DFT results

Task: estimate the GGA-PBEsol result for a (110)-oriented surface of cubic ScIrCoSn (#216) (6.7 Å film).
Answer: work function 4.27 eV

Task: estimate the r²SCAN result for the (001) surface of Y4RhNi (C2/c) (7.6 Å film).
Answer: work function 3.25 eV

Q: What does GGA-PBEsol give for a (001)-oriented surface of tetragonal NbNi4P2 (#136) (3.5 Å film)?
A: The work function is 4.80 eV.

Q: What does TASK give for the (110) surface of LiTaCoAl (F-43m) (16.6 Å film)?
A: The work function is 3.09 eV.

Q: What does HSE give for a (11-20)-oriented surface of rhombohedral CoAgCu2 (#160) (7.8 Å film)?
A: The work function is 4.09 eV.

Task: estimate the r²SCAN result for the (0001) surface of Au2Cu3 (R-3m) (7.1 Å film) (remark: doubtful).
Answer: work function 4.74 eV

Q: What does r²SCAN give for a (001)-oriented surface of orthorhombic MgSc6Ir5 (#71) (13.7 Å film)?
A: The work function is 3.77 eV.

Q: What does GGA-PBEsol give for a slab model of the (10-11) surface of Ir3Sn4 (about 7 Å thick)?
A: The work function is 4.39 eV.

Task: estimate the r²SCAN result for the (001) surface of Ir2In5 (C2/c) (7.6 Å film).
Answer: work function 4.22 eV

Task: estimate the GGA-PBEsol result for a (100)-oriented surface of tetragonal TaSiP (#129) (10.2 Å film).
Answer: work function 4.65 eV

Task: estimate the HSE12s+SOC result for the (110) surface of PtGaGe (F-43m) (4.2 Å film).
Answer: work function 4.67 eV

Task: estimate the GGA-PBEsol result for a (010)-oriented surface of monoclinic La2WMoC3 (#8) (6.8 Å film).
Answer: work function 2.94 eV